Au2InGa2 [P63/mmc] was studied in r2SCAN meta-GGA, where its mass density equals 10.68 g/cm3, its cohesive energy equals 3.25 eV/atom and its total DOS at the Fermi energy equals 0.32 per eV per atom.

Within DFT (PBE), Sc5In3N [I4/mcm] (NSP calculation) is found to have a volume per atom of 22.0 A^3/atom.